Computed values

Compound  System  Method  Remark  Result
reaction Ta((CH3)3CN)(HN(CH3)2)(N(CH3)2)2(NH)* → Ta((CH3)3CN)(N(CH3)2)2(NH)* + HN(CH3)2* on N-terminated ε-TaN(10-11)  -  harmonic transition-state theory on RPBE//rev-vdW-DF2  only an estimate, as no saddle converged  lg(k_fwd/s⁻¹) at 200 °C 8.0; lg(k_fwd/s⁻¹) at 300 °C 8.9; lg(k_fwd/s⁻¹) at 400 °C 9.5; lg(k_rev/s⁻¹) at 300 °C, site-normalised, unit coverages -11.3
Al(CH3)2Cl2* + NiCl* → Al(CH3)Cl2* + Ni(CH3)Cl* step on the (10-11) surface of Ni2Al3 with Al termination  -  harmonic transition-state theory on r2SCAN+rVV10//rev-vdW-DF2  the same calculation in rev-vdW-DF2 missed its lab check on barriers; the saddle is only one stage's, and another may be higher; DFT didn't follow the whole path  log10 of the forward rate constant in s⁻¹ at 200 °C, per site at unit coverages 8.8; log10 of the forward rate constant in s⁻¹ at 300 °C, per site at unit coverages 9.4; log10 of the forward rate constant in s⁻¹ at 400 °C, per site at unit coverages 9.8; lg(k_rev/s⁻¹) at 300 °C, site-normalised, unit coverages 5.8
loss of one Cl atom from adsorbed CH3Cl to the Rh(100) surface, leaving CH3* and Cl*  -  harmonic transition-state theory on r2SCAN+rVV10//rev-vdW-DF2  the same calculation in rev-vdW-DF2 missed its lab check on barriers  lg(k_fwd/s⁻¹) at 200 °C 7.0; lg(k_fwd/s⁻¹) at 300 °C 8.1; lg(k_fwd/s⁻¹) at 400 °C 8.9; lg(k_rev/s⁻¹) at 300 °C, site-normalised, unit coverages -7.5; log10 of the reactive uptake coefficient per gas-surface collision at T = 300 °C -0.4
reaction Ir(EtCp)(CO)2* → Ir(EtCp)(CO)* + CO* on Ir(111) precovered with 1.9 (EtCp) per nm²  slab area 1.61 × 10⁻¹⁴ cm² per cell  harmonic transition-state theory on rev-vdW-DF2  this method missed its lab check on clean surfaces' barriers; an adsorbate's ring lies on the surface, and has nearly left its metal; may be too fast, as any rise to the separated fragments isn't counted  lg(k_fwd/s⁻¹) at 200 °C 9.8; lg(k_fwd/s⁻¹) at 300 °C 10.4; lg(k_fwd/s⁻¹) at 400 °C 10.8
reaction Mo(CH3NCH2)(N(CH3)2)3* → Mo(N(CH3)2)3* + CH3NCH2* on Si-terminated Mo5Si3(110)  -  harmonic transition-state theory on RPBE//rev-vdW-DF2  further bonds break past the saddle  lg(k_fwd/s⁻¹) at 200 °C 0.7; lg(k_fwd/s⁻¹) at 300 °C 2.8; lg(k_fwd/s⁻¹) at 400 °C 4.3; lg(k_rev/s⁻¹) at 300 °C, site-normalised, unit coverages -9.2
the reaction Al(C2H5)F2* → AlF2* + C2H5* on Al-terminated D023-ZrAl3(110)  -  harmonic transition-state theory on rev-vdW-DF2  this method missed its lab check on barriers  lg(k_fwd/s⁻¹) at 200 °C 7.7; lg(k_fwd/s⁻¹) at 300 °C 8.6; lg(k_fwd/s⁻¹) at 400 °C 9.2; lg(k_rev/s⁻¹) at 300 °C, site-normalised, unit coverages 11.5; log10 of the reactive uptake coefficient per gas-surface collision at T = 300 °C 0.0
SiHCl3* → SiHCl2* + Cl* step on PtSi(011) with Si termination, axes b < a < c, and 5.1 F per nm² preadsorbed  slab area 1.58 × 10⁻¹⁴ cm² per cell  harmonic transition-state theory on r2SCAN+rVV10//rev-vdW-DF2  the same calculation in rev-vdW-DF2 missed its lab check on clean surfaces' barriers  lg(k_fwd/s⁻¹) at 200 °C -7.5; lg(k_fwd/s⁻¹) at 300 °C -4.1; lg(k_fwd/s⁻¹) at 400 °C -1.8; log10 of the reactive sticking probability at 300 °C, assuming no blocking by the layer -16.9
the reaction HfCpNCl2* → HfCpNCl* + Cl* on Hf/N-terminated HfN(100)  -  harmonic transition-state theory on optB88-vdW//rev-vdW-DF2  the same calculation in rev-vdW-DF2 missed its lab check on barriers  lg(k_fwd/s⁻¹) at 200 °C 11.5; lg(k_fwd/s⁻¹) at 300 °C 11.7; lg(k_fwd/s⁻¹) at 400 °C 11.8; lg(k_rev/s⁻¹) at 300 °C, site-normalised, unit coverages 8.9